DFT results

Crystal & Case & Theory & Remark & Result \\
\hline
isolated slab with 6 metal-atom layers built from bulk P21/c HfO2 in the (010) orientation & each face with 1 extra O in peroxide form per 26 Å² surface cell & r²SCAN+rVV10 & the same calculation in HSE06 missed its lab check; the k-mesh can miss a band edge & mean bulk-based ionization potential (IP) of the top and bottom surfaces 8.16 eV \\
t-Hf0.5Zr0.5O2 (112) slab in vacuum (P42/nmc, 3 cation layers) & hkl in the 3.6 × 3.6 × 5.2 Å cell setting, plane-by-plane Hf/Zr alternation, pristine surfaces, symmetry enforced & one-shot HSE06 on r²SCAN+rVV10 orbitals and geometries & this method missed its lab check; keeps its phase only while its symmetry is held; the k-mesh can miss a band edge & mean bulk-based ionization potential (IP) of the top and bottom surfaces 7.27 eV \\
t-ZrO2 (100) slab in vacuum (P42/nmc, 8 cation layers) & 3 oxygen per 37 Å² of each face exchanged for 2 fluorine apiece, indices for lattice parameters 3.6, 3.6 and 5.2 Å & r²SCAN+rVV10 & not checked against measurements; it may have no barrier to the lower form; only metastable; the k-mesh can miss a band edge & ionization potential (IP) at the face with the higher vacuum level 9.74 eV; ionization energy of the surface with the lower vacuum level 9.62 eV; electron affinity of the surface with the higher vacuum level 5.36 eV; electron affinity (E_vac − E_C), lower-E_vac surface 5.23 eV; calculated energy band gap (counting any surface states) 4.39 eV \\